DFT results

MS-B86bl gives Cl₆In₂RbTi in R3 (biaxially strained by +0.75% in the (0001) plane) a density of states within about 0.2 eV of the Fermi energy of 0.496 states/eV per atom, a spin polarization ratio near the Fermi energy of 100 % and a max. atomic spin moment ms of 0.928 μ_B.

r2SCAN meta-GGA gives As₂CdSn in Ama2 (biaxially strained by +0.75% in the (001) plane) a lattice parameter a of 8.753 Å, a cell length b of 8.732 Å, a lattice parameter c of 12.02 Å, a mass density of 5.509 g/cm^3, an average nearest-neighbor distance of 2.612 Å and a minimum first-shell coordination distance d_min of Sn of 2.547 Å. In experiments on unstrained As2CdSn (chalcopyrite, I-42d), the density is 5.72 g/cm³.

WC gives Cu₃MnNi₂Pd₂ in P4mm a density of states within about 0.2 eV of the Fermi energy of 0.932 states/eV per atom, a spin polarization ratio near the Fermi energy of 8.73 % and a max. atomic spin moment ms of 3.253 μ_B.

OFR2 predicts that C12H18Cd2Cl4N6Se2 in P-1 (remark: doubtful) has a me* of 3.25 mₑ.

HSE06 hybrid DFT predicts that FeBi2O6 in Pnnm (at 20 GPa) has a calculated band gap of 0.0 eV.

PET-OMat-S (machine-learned potential) gives B₂CNp in R3̄m a cell volume per atom of 11 Å^3/atom.

MACE-MPA-0 (machine-learned potential) gives FePt₆Zn in P4/mmm a lowest zone-centre optic mode frequency (negative when imaginary) of 77.02 cm⁻¹.

PET-OMAD-S (machine-learned potential) predicts that CuMo in Pnma has an E_f of 0.2 eV per atom.